Calculated properties

crystal	space group	method	remark	result
Ag$_{3}$MnF$_{8}$	No. 148	r2SCAN+U	-	centroid of the Ag-projected phonon DOS 100 cm^-1; centroid of the Mn-projected phonon DOS 366 cm^-1; centroid of the F-projected phonon DOS 270 cm^-1
AgMgGaTe3	Cm	r2SCAN+rVV10	-	% change in a per 1% change in cell volume 0.31; percentage b-axis strain at 1% volumetric strain 0.39; percentage change in lattice constant c for a volume change of 1% 0.28
InIrSe3	R-3	r2SCAN + SOC	The undoped crystal's own electrons and holes change the coefficient by 10 μV/K or more up to 10¹⁸ per cm³ at 300 K, up to 10²⁰ at 600 K and up to 10²⁰ at 900 K, and the second set's often at heavier doping and lower temperature too. Those values, of which some even have their sign reversed, hang on the gap, and on giving electrons and holes the same relaxation time. r2SCAN usually makes a gap too narrow. HSE06 gives these bands a gap of 0.73 eV	σ/τ (undoped, 300 K) 0.012 ×10¹⁸ per Ω m s; σ/τ (undoped, 600 K) 0.48 ×10¹⁸ per Ω m s; σ/τ (undoped, 900 K) 1.6 ×10¹⁸ per Ω m s
CsMgH$_{3}$	No. 166	r2SCAN meta-GGA	-	F$_{vib}$(50 K) 105 meV/atom; F$_{vib}$(100 K) 102 meV/atom; F$_{vib}$(200 K) 91 meV/atom; F$_{vib}$(298 K) 75 meV/atom; F$_{vib}$(600 K) -2 meV/atom; F$_{vib}$(1000 K) -152 meV/atom